DFT results

| compound | symmetry | case | method | remark | result |
|---|---|---|---|---|---|
| BaMg6Ag2 | P4/mmm | indium dopant on a magnesium site (site 2 of 3), x_In = 2.08% | r2SCAN-L | - | density of states N(E) averaged over approximately EF ± 0.4 eV 0.493 states/eV per atom |
| Ta4GaC3 | P63/mmc | silicon dopant on a gallium site, x_Si = 16.7% | DFT (r2SCAN) | - | density of states N(E) averaged over approximately EF ± 0.4 eV 0.313 states/eV per atom |
| ScZrSi | P4/nmm | (100) surface, 12.0 Å film | DFT (PBEsol) | - | γ_surf 1.70 J m⁻² |
| BaMgIn3 | I4mm | neutral carbon in an interstitial position, 25-atom supercell | DFT (r2SCAN) | - | maximum host-atom displacement 0.334 Å |
| FeSeO4 | Pmn21 | N substituting for O (site 1 of 3), 12.5% N | DFT (PBEsol) | not the ground state | net spin magnetization integrated over the cell 9 Bohr magnetons; maximum atom-resolved spin moment 3.561 Bohr magnetons |
| LaAu2AgAl2 | P-3m1 | - | hybrid DFT (HSE06) | - | density of states N(E) averaged over approximately EF ± 0.4 eV 0.405 states/eV per atom |
| In5Ga2Sb7 | F222 | tin dopant on an indium site (site 3 of 3), 1/15 substitution | DFT (r2SCAN) | - | a-axis length 3.202 Å; b 8.112 Å; c-axis length 57.09 Å; ⟨d⟩ from the doped site to its 6 NNs 3.088 Å; volume change per atom 0.072 % |
| LaRhP | P63/mmc | - | PET-OMat-S (machine-learned potential) | - | formation energy from the elements -1.26 eV atom⁻¹ |
| Co6Pd | I4/mmm | (100) facet, 5.1 Å slab | DFT (PBEsol) | - | maximum atom-resolved spin moment 1.927 Bohr magnetons |
| anticotunnite Li2O | - | (010) facet, 7.7 Å slab | optB88-vdW | - | theoretical smallest valence-to-conduction band gap at the same k-point 2.440 eV |
| HfNb2Sn | P21/m | - | DFT (PBEsol) | - | formation energy from the elements -0.21 eV atom⁻¹ |
| In3Ga2As2Sb3 | R3m | (11-20) facet, 8.8 Å slab | PET-OMat-S (machine-learned potential) | - | γ_surf 0.40 J m⁻² |